In2Ga3P5 in R3m, -2.25% biaxial strain in the (0001) plane | GGA-PBEsol | lattice constant a 3.879 Å | lattice constant c 49.42 Å | density 4.592 g/cm³ | mean distance to the nearest neighbour 2.374 Å | shortest distance from In to its first shell of neighbours 2.464 Å | longest distance from In to its first shell of neighbours 2.534 Å
Co2AgCu in R3m, +1% biaxial strain in the (0001) plane | GGA-PBEsol | lattice constant a 2.623 Å | lattice constant c 25.16 Å | density 9.613 g/cm³ | mean distance to the nearest neighbour 2.472 Å | shortest distance from Cu to its first shell of neighbours 2.518 Å | longest distance from Cu to its first shell of neighbours 2.721 Å
orthorhombic SrZrO3 in Imma | GGA-PBE | lattice constant a 5.869 Å | lattice constant b 8.239 Å | lattice constant c 5.876 Å | density 5.302 g/cm³ | mean distance to the nearest neighbour 2.193 Å [experimental value: SrZrO3 (Pnma): density 5.48 g/cm³]
InBiPCl, two-dimensional structure | GGA-PBEsol | lattice constant a 3.968 Å | mean distance to the nearest neighbour 2.742 Å | height between the outermost atoms 4.747 Å